Simulation summary

amorphous Hf50Lu39Si11 oxynitride with 47% N / r2SCAN+rVV10 (remark: a learned potential made the glass; this method failed its lab check; its conductivities tend to be low) / harmonic (Allen-Feldman) thermal conductivity at 600 K: 0.806 W/(m K)
Hf₀.₅₅Si₀.₂₆Al₀.₁₉O₁.₉₀₅ glass / r2SCAN+rVV10 (remark: a learned potential made the glass; this method failed its lab check; its conductivities tend to be low) / harmonic (Allen-Feldman) thermal conductivity at 100 K: 0.347 W/(m K) / harmonic (Allen-Feldman) thermal conductivity at 150 K: 0.480 W/(m K) / harmonic (Allen-Feldman) thermal conductivity at 200 K: 0.581 W/(m K) / harmonic (Allen-Feldman) thermal conductivity at 250 K: 0.657 W/(m K) / harmonic (Allen-Feldman) thermal conductivity at 400 K: 0.787 W/(m K) / harmonic (Allen-Feldman) thermal conductivity at 500 K: 0.830 W/(m K)